DFT results

K<sub>2</sub>TaSbO<sub>6</sub> (space group P4/mmm, No. 123), +3% uniaxial strain along [110], other dimensions held | r2SCAN | CBM effective mass 0.24 m0
MgLa<sub>2</sub>GeO<sub>6</sub> (space group P4/mmm, No. 123) | LAK | CBM effective mass 0.55 m0
ScInYN<sub>3</sub> (scandium indium yttrium nitride) (space group P-3m1, No. 164) | LAK | CBM effective mass 0.44 m0
In4Se3S (space group P3m1) | optB86b-vdW | CBM effective mass 0.07 m0
WMoSe<sub>2</sub>Te<sub>2</sub> (space group P3m1, No. 156), +2.25% biaxial strain in the (0001) plane | r2SCAN (remark: doubtful) | CBM effective mass 0.84 m0
Ba3GaPO7 (space group P63mc) | r2SCAN | CBM effective mass 0.54 m0
IF<sub>3</sub> (iodine trifluoride) (space group Cmc2<sub>1</sub>, No. 36) | rev-vdW-DF2 | CBM effective mass 2.88 m0
HfTiO4 (space group Cm), +2% biaxial strain in the (010) plane | PW91 (remark: doubtful) | CBM effective mass 5.07 m0